r2SCAN+rVV10 predicts that Nb3SIBr6 (P3m1) has a bulk interlayer spacing of 6.35 Å and a closest interlayer contact distance of 3.60 Å.
r2SCAN+rVV10 predicts that MoO₈P₂ (C2/m) has a bulk interlayer spacing of 7.41 Å and a closest interlayer contact distance of 2.88 Å.
r2SCAN+rVV10 gives ScTeSe₄ (C2/m) a bulk interlayer spacing of 6.00 Å and a closest interlayer contact distance of 3.37 Å.
r2SCAN+rVV10 gives BiSnAs (C2/m) a bulk interlayer spacing of 12.18 Å and a closest interlayer contact distance of 3.33 Å.